At the BEEF-vdW level, CuFe3 (space group Pmm2, #25) shows a net spin moment of 1.77 Bohr magnetons per atom.

According to DFT (r2SCAN), Al4GeMn4Si3 (space group I4mm, #107) (ferromagnetic order) has a net spin moment of 0.73 Bohr magnetons per atom.

At the DFT (PBEsol) level, Co2Sn3 (space group P-4c2, #116) (biaxially strained by +1% in the (001) plane) (remark: doubtful) shows a net spin moment of 0.21 Bohr magnetons per atom.

According to hybrid DFT (HSE06), KNiGaF6 (space group P312) (spins parallel) has a net spin moment of 0.22 Bohr magnetons per atom.